First-principles data

Calculations on HAsTe$_{3}$ [#148] with PBE+D3(BJ) yield a mean density of states in a window of roughly ±0.2 eV centred on E$_{F}$ of 0.488 states/eV per atom.
With DFT-PBEsol, we obtain for a sheet of ZrSe2 an electron affinity (EA) of 5.2 eV.
With PET-MAD-S 1.6 (machine-learned potential), we obtain for ordered Mg$_{0.5}$Cd$_{0.5}$SnO$_{3}$ [#146] a mean atomic volume of 12 Å³/atom.
Calculations on LaNi$_{2}$Si$_{2}$ [#139] with DFT-PBE yield a mean atomic volume of 16 Å³/atom.
Calculations on YCd$_{2}$InO$_{5}$ [#194] with PBE0 yield a theoretical lowest direct bandgap of 3.122 eV.
Calculations on Li2Ca [Fd-3m] with DFT (LDA) yield a theoretical VBM–CBM gap of 0.0 eV.
Calculations on TiNbC$_{2}$ [#123] with DFT (r2SCAN) yield an elastic modulus C$_{13}$ of 134.3 GPa, an elastic modulus C$_{33}$ of 604.7 GPa, an elastic modulus C$_{44}$ of 191.4 GPa, a ν (Hill average) of 0.210, a longitudinal sound speed in the polycrystalline material of 9.500 km/s and a transverse sound velocity v$_{t}$ of the polycrystalline aggregate of 5.755 km/s.
Calculations on WRe2SnTe8 [Pm] (at 4 GPa) with rev-vdW-DF2 yield a lattice parameter along the a axis of 6.267 Å, a unit-cell parameter b of 3.416 Å, a c-axis lattice parameter of 13.71 Å, a calculated density of 9.624 g/cm³ and an average nearest-neighbour interatomic distance of 2.748 Å.